Computed values

| Crystal | Space group | Theory | States at the Fermi level [per eV per atom] |
|---|---|---|---|
| Co2Rh4GaAl | P4/mmm | r2SCAN | 0.31 |
| BaAg₃As₂ | C2/m | r2SCAN | 0.22 |
| Ta₄Rh₃ | P6/mmm | r2SCAN | 0.67 |
| Y₃IrPt₂Sn₃ | P-62m | r2SCAN | 0.39 |
| CaRh₂Zn₃ | P6/mmm | r2SCAN | 0.29 |
| IrPtGa₂ | P4/mmm | r2SCAN | 0.25 |
| Ti₄PdAg | P4/mmm | r2SCAN | 0.46 |
| CoNi₄Ir₂ | C2/m | r2SCAN | 0.87 |
| Ba₂Au₆SnSi | R-3m | r2SCAN | 0.36 |
| HfTi4Bi4 | I4/m | r2SCAN | 0.53 |
| La₂MgIr₃As₄ | P-4m2 | r2SCAN | 0.34 |
| RhGe13Si17P | Pm | r2SCAN | 0.046 |
| PbLaFe₂O₆ | Imm2 | r2SCAN+U | 0.11 |
| Y2Ga3Al | Cm | r2SCAN | 0.50 |
| Ni7Ge3 | C2/m | r2SCAN | 0.49 |
| Sc₃Zr₅N₈ | R-3m | r2SCAN | 0.24 |